Simulation summary

Within DFT-r2SCAN, the (110) surface of NbIrCuAl (F-43m) (6.5 Å film) is found to have a ⟨dNN⟩ of 2.573 Å, a z_max − z_min of the slab's atomic positions of 4.650 Å and a minimum interatomic distance of 2.510 Å. Within DFT-r2SCAN, the (10-10) face of hexagonal ScPtNiGa (P63mc) (14.4-Å-thick slab) is found to have a ⟨dNN⟩ of 2.528 Å, a z_max − z_min of the slab's atomic positions of 13.05 Å and a minimum interatomic distance of 2.385 Å. A (101)-oriented slab of CaCoSb2 (slab thickness of about 8 Å, indexed in the ordered cell, Sb atoms nearest the surface replaced with Sn) was studied in DFT-PBEsol, where its ⟨dNN⟩ equals 2.708 Å, its thickness between the outermost atoms equals 6.395 Å and its first-neighbor distance from a substitutional site to the film's host atoms equals 2.451 Å. The (100) face of orthorhombic ordered Rb0.5Li0.5Br (Immm) (8.5-Å-thick slab) was studied in DFT-HSE06, where its ⟨dNN⟩ equals 2.659 Å, its z_max − z_min of the slab's atomic positions equals 6.564 Å and its minimum interatomic distance equals 2.400 Å. The (11-20) surface of MgCuS2 (P3m1) (3.8 Å film) was studied in DFT-r2SCAN, where its ⟨dNN⟩ equals 2.393 Å, its z_max − z_min of the slab's atomic positions equals 1.629 Å and its minimum interatomic distance equals 2.353 Å. A 2D sheet of orthorhombic TaPtTe5 (Cmcm) (1-layer) was studied in r2SCAN+D3(BJ), where its ⟨dNN⟩ equals 2.725 Å, its thickness between the outermost atoms equals 4.444 Å, its lattice parameter a equals 3.762 Å and its unit-cell parameter b equals 15.46 Å. The (0001) surface of RhZn2Ga (P63/mmc) (11.9 Å film) was studied in DFT-r2SCAN, where its ⟨dNN⟩ equals 2.495 Å, its z_max − z_min of the slab's atomic positions equals 10.29 Å and its minimum interatomic distance equals 2.416 Å. Within DFT-r2SCAN, the (010) face of orthorhombic SrCa2Au (Pnma) (5.0-Å-thick slab) is found to have a ⟨dNN⟩ of 3.022 Å, a z_max − z_min of the slab's atomic positions of 3.634 Å and a minimum interatomic distance of 2.945 Å.